First-principles data

HSE06 run on scandium-doped wurtzite GaN (33.3% of cation sites) with dopants filling consecutive basal planes in turn, unstrained single-domain Ga₃₂Sc₁₆N₄₈ supercell (remark: the same calculation in r2SCAN+rVV10 missed its lab check) finished: piezoelectric coefficient d33 = 5.1 pm/V, piezoelectric coefficient d31 = -2.2 pm/V, piezoelectric coefficient d15 = -5.4 pm/V, piezoelectric strain coefficient d33,f of a laterally clamped film, along c = 3.34 pm/V
HSE06 run on wurtzite-structure GaN alloyed with Sc at 50% cation-site occupancy, Sc atoms filling entire columns along c, unstrained single-domain Ga₂₄Sc₂₄N₄₈ supercell (remark: the same calculation in r2SCAN+rVV10 missed its lab check) finished: piezoelectric coefficient d33 = 23.4 pm/V, piezoelectric coefficient d31 = -8.4 pm/V, piezoelectric coefficient d15 = -2.4 pm/V, piezoelectric strain coefficient d33,f of a laterally clamped film, along c = 11.78 pm/V